Simulation summary

hydroxylated monoclinic ZrO2(-111), with 4.5 bridging OH per nm², reaction O-H* + Mo(MeCp)(CO)2(NO) → O-Mo(CO)2(NO)* + MeCpH (Mo(MeCp)(CO)2(NO) = dicarbonyl(methylcyclopentadienyl)(nitrosyl)molybdenum), 1.33 nm² cell, gas at 10 Pa / transition-state theory on rev-vdW-DF2//r²SCAN+rVV10 (remark: this method missed its lab check on sticking probabilities; with estimated vibrations) / Arrhenius activation energy of the reaction from the adsorbed state at 250 °C: 0.90 eV / log10 of the forward rate constant from the adsorbed state (s⁻¹) at 250 °C: 4.4 / log10 of the reverse rate constant in s⁻¹ at 250 °C: 11.3 / log10 of the reaction probability at 250 °C: -7.7
amorphous SiO2 with 4.1×10¹⁴ OH/cm², reaction O-H* + HfI4 → O-HfI3* + HI at a full inhibitor layer of acetic acid (bound by AcOH + OH* → C2H3O2* + H2O; 3.4 per nm²), 1.45 nm² cell, gas at 10 Pa / transition-state theory on optB88-vdW//r²SCAN+rVV10 (remark: not checked against measurements; a higher saddle may lie on the way; an unconfirmed saddle; one patch of a glass that a learned potential made; the slab has a lower form; with estimated vibrations) / Arrhenius activation energy of the reaction from the adsorbed state at 250 °C: 0.79 eV / log10 of the forward rate constant from the adsorbed state (s⁻¹) at 250 °C: 5.5 / log10 of the reverse rate constant in s⁻¹ at 250 °C: 8.2 / log10 of the reaction probability at 250 °C: 0.0
bare Mo(110) surface, reaction Ta(NMe2)5 → TaC8H23N4* + C2H6N* + H* (in which further bonds part too; Ta(NMe2)5 = pentakis(dimethylamido)tantalum), 1.12 nm² cell, gas at 10 Pa / transition-state theory on r²SCAN+rVV10 (remark: this method missed its lab check on sticking probabilities; a lower path may exist; other bonds change too; the adsorbed molecule has a nearly broken bond) / Arrhenius activation energy of the reaction from the adsorbed state at 250 °C: 0.14 eV / log10 of the frequency factor for reaction of the adsorbed molecule in s⁻¹ at 250 °C: 13.3 / log10 of the forward rate constant from the adsorbed state (s⁻¹) at 250 °C: 12.0
amorphous Al2O3 with 7.2×10¹⁴ OH/cm², reaction O-H* + MoO2Br2 → O-MoO2Br* + HBr at a full inhibitor layer of bis(dimethylamino)dimethylsilane (bound by SiMe2(NMe2)2 + H* → SiC4H12N* + C2H7N; 1.8 per nm²), 1.11 nm² cell, gas at 10 Pa / transition-state theory on HSE06-D3(BJ)//r²SCAN+rVV10 (remark: not checked against measurements; an unconfirmed saddle; one patch of a glass that a learned potential made; the slab has a lower form; with estimated vibrations) / Arrhenius activation energy of the reaction from the adsorbed state at 400 °C: 0.98 eV / log10 of the forward rate constant from the adsorbed state (s⁻¹) at 400 °C: 5.9 / log10 of the reaction probability at 400 °C: -0.8
a-Si3N4 slab terminated by NH2 (4.3 nm⁻²) and NH (4.3 nm⁻²), reaction N-H* + SiH3(NSi2H6) → N-SiH2(NSi2H6)* + H2, 1.16 nm² cell, gas at 10 Pa / transition-state theory on optB88-vdW//r²SCAN+rVV10 (remark: r2SCAN+rVV10 missed its lab check on sticking probabilities; a lower path may exist; an unconfirmed saddle; its edge-sharing tetrahedra may be unusually reactive; one patch of a glass that a learned potential made; the slab has a lower form; with estimated vibrations) / Arrhenius activation energy of the reaction from the adsorbed state at 250 °C: 1.01 eV / log10 of the forward rate constant from the adsorbed state (s⁻¹) at 250 °C: 2.3 / log10 of the reverse rate constant in s⁻¹ at 250 °C: -3.5 / log10 of the reaction probability at 250 °C: -8.4
TiN(100) (clean surface), reaction MoCl5 → MoCl4* + Cl* at a full inhibitor layer of trimethoxy(phenyl)silane (bound by SiPh(OMe)3 → SiC8H11O2* + CH3O*; 1.1 per nm²), 1.78 nm² cell, gas at 10 Pa / transition-state theory on r²SCAN+rVV10 (remark: not checked against measurements; its electronic state is in doubt; with estimated vibrations) / Arrhenius activation energy of the reaction from the adsorbed state at 400 °C: 1.08 eV / log10 of the frequency factor for reaction of the adsorbed molecule in s⁻¹ at 400 °C: 13.2 / log10 of the forward rate constant from the adsorbed state (s⁻¹) at 400 °C: 5.1 / log10 of the reverse rate constant in s⁻¹ at 400 °C: 8.5 / log10(r_fwd / s⁻¹) per site at 400 °C, reverse reaction neglected: 4.1
bare Cu(111) surface, reaction [C4H4N]* + HfCl4 → Cl* + [C4H4N]HfCl3* at a full inhibitor layer of pyrrole (bound by pyrrole → C4H4N* + ½ H2; 4.0 per nm²), 1.48 nm² cell, gas at 10 Pa / transition-state theory on r²SCAN+rVV10 (remark: not checked against measurements; an unconfirmed saddle; with estimated vibrations) / Arrhenius activation energy of the reaction from the adsorbed state at 250 °C: 0.28 eV / log10 of the frequency factor for reaction of the adsorbed molecule in s⁻¹ at 250 °C: 13.1 / log10 of the forward rate constant from the adsorbed state (s⁻¹) at 250 °C: 10.4 / log10 of the reverse rate constant in s⁻¹ at 250 °C: -1.2 / log10 of the reaction probability at 250 °C: 0.0
bare W(110) surface, reaction Mo(CO)6 → Mo(CO)5* + CO* at a full inhibitor layer of 1,3-dimethylimidazol-2-ylidene (bound by IMe → C5H7N2* + ½ H2; 3.4 per nm²), 1.48 nm² cell, gas at 10 Pa / transition-state theory on rev-vdW-DF2//r²SCAN+rVV10 (remark: not checked against measurements; from a constrained structure, not a true saddle; other bonds change too; the top may be a constrained point on the way into the layer; with estimated vibrations) / Arrhenius activation energy of the reaction from the adsorbed state at 250 °C: 0.09 eV / log10 of the forward rate constant from the adsorbed state (s⁻¹) at 250 °C: 11.2 / log10 of the reverse rate constant in s⁻¹ at 250 °C: -5.6 / log10 of the reaction probability at 250 °C: -2.0
Cu2O(100) with 5.6 bridging OH per nm² (a model of copper's native oxide), reaction [C2H5O]* + MoCl5 → Cl* + [C2H5O]MoCl4 at a full inhibitor layer of ethanol (bound by EtOH + OH* → C2H5O* + H2O; 5.6 per nm²), less one molecule per cell,, 1.43 nm² cell, gas at 10 Pa / transition-state theory on rev-vdW-DF2//r²SCAN+rVV10 (remark: not checked against measurements; from a constrained structure, not a true saddle; with estimated vibrations) / Arrhenius activation energy of the reaction from the adsorbed state at 400 °C: 0.65 eV / log10 of the forward rate constant from the adsorbed state (s⁻¹) at 400 °C: 8.7 / log10 of the reaction probability at 400 °C: -1.0
bare Ru(0001), reaction [C4H10O3P]* + MoCl5 → Cl* + [C4H10O3P]MoCl4* at a full inhibitor layer of butylphosphonic acid (bound by BuPO3H2 → PC4H10O3* + ½ H2; 5.7 per nm²), less one molecule per cell,, 1.57 nm² cell, gas at 10 Pa / transition-state theory on rev-vdW-DF2//r²SCAN+rVV10 (remark: not checked against measurements; each molecule is taken to wait as the bound ion; from a constrained structure, not a true saddle; includes a rearrangement of the surface; the adsorbed precursor is ionized, so this holds only at about one per cell; the reference layer relaxed to a lower form; the top may be a constrained point on the way into the layer; with estimated vibrations) / Arrhenius activation energy of the reaction from the adsorbed state at 400 °C: 1.26 eV / log10 of the forward rate constant from the adsorbed state (s⁻¹) at 400 °C: 2.7
amorphous HfO2 with 6.7×10¹⁴ OH/cm², reaction O-H* + SiMe2(NMe2)2 → O-SiMe2(NMe2)* + HNMe2 (SiMe2(NMe2)2 = bis(dimethylamino)dimethylsilane), 1.19 nm² cell, gas at 10 Pa / transition-state theory on ωB97M-V//r²SCAN+rVV10 (remark: r2SCAN+rVV10 missed its lab check on sticking probabilities; one patch of a glass that a learned potential made) / Arrhenius activation energy of the reaction from the adsorbed state at 250 °C: 0.79 eV / log10 of the forward rate constant from the adsorbed state (s⁻¹) at 250 °C: 3.3 / log10 of the reverse rate constant in s⁻¹ at 250 °C: 2.8 / log10 of the reaction probability at 250 °C: -4.5
amorphous TiO2 with 4.1 OH per nm², reaction O-H* + TiCl4 → O-TiCl3* + HCl at a full inhibitor layer of aniline (bound by aniline + OH* → C6H6N* + H2O; 2.7 per nm²), 1.46 nm² cell, gas at 10 Pa / transition-state theory on HSE06-D3(BJ)//r²SCAN+rVV10 (remark: not checked against measurements; one patch of a glass that a learned potential made; with estimated vibrations) / Arrhenius activation energy of the reaction from the adsorbed state at 250 °C: 0.83 eV / log10 of the forward rate constant from the adsorbed state (s⁻¹) at 250 °C: 5.1 / log10 of the reaction probability at 250 °C: 0.0